Simulation summary

Hg3Mg2Se5 (space group R3m)
functional: r2SCAN
E_f: -0.7 eV per atom

CaInAsO (space group P63mc)
functional: HSE06
E_f: -1.5 eV per atom

Ca2LaBiO6 (space group R-3)
functional: PBEsol
E_f: -2.4 eV per atom

Mn2FeMoO6 (space group R3)
functional: r2SCAN-L
remark: doubtful: it includes the strain energy of another functional's geometry
E_f: -1.8 eV per atom